Computed values

The band of the O-H stretch of hydrogen-bonded OH bonded to two Zn (the lower in wavenumber of 2 such; one mode per cell) at the reacting site after the step O-MoO2Cl* + H2O → O-MoO2(OH)* + HCl (earlier: MoO2Cl2 binds at O-H and loses Cl as HCl) on amorphous InGaZnO$_4$ with a surface OH density of 6.9 nm⁻² (cell area 1.2 nm²) was studied in DFT (PBEsol) (remark: one small patch, and a learned potential made the glass; the product may have lower forms), where its mean length of the stretching bonds equals 0.998 Å.

Within r2SCAN+rVV10, the band of the O-H stretch of OH bonded to Hf (the highest in wavenumber of 3 such; one mode per cell) at the reacting site before the step Hf-O-H* + InMe3 → Hf-O-InMe2* + CH4 (earlier: HfCl4 binds at O-H and loses Cl as HCl, then H2O replaces the grafted group's Cl with OH, releasing HCl (three times)) on hydroxylated α-cristobalite SiO$_2$(101) (single silanols, 4.9 OH/nm²) (cell area 1.6 nm²) is found to have a mean length of the stretching bonds of 0.954 Å and a Cartesian force constant between the bond's two atoms (along the bond) of 53.3 eV/Å².

Within r2SCAN+rVV10, the band of the Hf-O stretch of OH bonded to two Hf (the lower in wavenumber of 2 such; one mode per cell) at the reacting site after the step O-HfCl3* + H2O → O-HfCl2(OH)* + HCl (earlier: HfCl4 binds at O-H and loses Cl as HCl) on hydroxylated monoclinic HfO2(-111), with 2.3 terminal OH and 2.3 bridging OH per nm² (1.3 nm² cell) (remark: the product may have lower forms) is found to have a mean length of the stretching bonds of 2.147 Å and a Cartesian force constant between the bond's two atoms (along the bond) of 6.5 eV/Å².

The band of the C-H stretch of CH bonded to two C and Rh (the higher in wavenumber of 2 such; 4 modes per cell) at the reacting site before the step C5H5* + H* → CpH (earlier: CpH dissociates at a bond to H) on bare (111)-oriented Rh (cell area 1.0 nm²) was studied in rev-vdW-DF2, where its mean length of the stretching bonds equals 1.093 Å.

Within DFT (PBEsol), the band of the antisymmetric Mo-O stretch of O bonded to Mo and Si (mixed with the Si-O stretch of O bonded to Mo and Si; one mode per cell) at the reacting site after the step O-H* + O-MoO2Cl* → (O)2MoO2* + HCl (earlier: MoO2Cl2 binds at O-H and loses Cl as HCl) on Si(100)-(2×1) surface made up of H–Si–Si–OH dimers with all OH groups on one side of the row (cell area 1.2 nm²) (remark: the product may have lower forms) is found to have a mean length of the stretching bonds of 1.884 Å.

Within rev-vdW-DF2, the band of the antisymmetric N-C stretch of CH3 bonded to N (mixed with the rock of CH3 bonded to N; one mode per cell) at the reacting site after the step SiMe3(NMe2) → SiMe3* + NMe2* on W(110)-(2×1)-O with O in threefold hollows at half-monolayer coverage (cell area 1.1 nm²) (remark: the product may have lower forms) is found to have a mean length of the stretching bonds of 1.473 Å.

Within rev-vdW-DF2, the band of the Ga-Cl stretch of Cl bonded to Ga (one mode per cell) at the reacting site after the step HfCl4 → HfCl3* + Cl* on GaN(10-10), clean surface (cell area 1.0 nm²) (remark: the product may have lower forms) is found to have a mean length of the stretching bonds of 2.209 Å.

Within rev-vdW-DF2, the band of the Si-C stretch of CH3 bonded to Si (one mode per cell) at the reacting site after the step SiHMe3 → SiMe3* + H* on bare (110)-oriented Mo (cell area 1.1 nm²) (remark: the product may have lower forms) is found to have a mean length of the stretching bonds of 1.904 Å.

Within DFT (PBEsol), the band of the Si-O stretch of O bonded to two Al and Si (mixed with the bend of OH bonded to two Al; skeletal bend at Si bonded to three C and O; one mode per cell) at the reacting site before the step O-SiMe3* + AlMe3 → O-AlMe2* + SiMe4 (earlier: SiMe3(NMe2) binds at O-H and loses NMe2 as HNMe2) on hydroxyl-terminated α-Al$_2$O$_3$(0001) (15.3 μ-OH/nm²) (cell area 1.4 nm²) is found to have a mean length of the stretching bonds of 1.662 Å.

Within rev-vdW-DF2, the band of the Hf-N stretch of NH2 bonded to Hf (one mode per cell) at the reacting site after the step N-Hf(NH2)(NMe2)2* + NH3 → N-Hf(NH2)2(NMe2)* + HNMe2 (earlier: Hf(NMe2)4 binds at N-H and loses NMe2 as HNMe2, then NH3 replaces the grafted group's NMe2 with NH2, releasing HNMe2) on β-Si$_3$N$_4$(0001) with 6.0 NH$_2$/nm² and 6.0 NH/nm² (cell area 1.5 nm²) (remark: the product may have lower forms) is found to have a mean length of the stretching bonds of 2.114 Å.

The band of the O-H stretch of OH bonded to Zn (one mode per cell) at the reacting site after the step O-H* + HfCl4 → O-HfCl3* + HCl on OH-terminated wurtzite ZnO(0001) (5.6 bridging OH nm⁻²) (cell area 1.1 nm²) was studied in rev-vdW-DF2 (remark: the slab has an unscreened polarization field; the product may have lower forms), where its mean length of the stretching bonds equals 0.971 Å.

Within rev-vdW-DF2, the band of the antisymmetric B-H stretch of BH2 bonded to two Ge (one mode per cell) at the reacting site after the step B2H6(g) → BH3* + BH3(g) (at two bonded surface atoms (bare Ge and bare Ge)) on otherwise H-covered Ge(110) (1.4 nm² cell) (remark: the product may have lower forms) is found to have a mean length of the stretching bonds of 1.201 Å.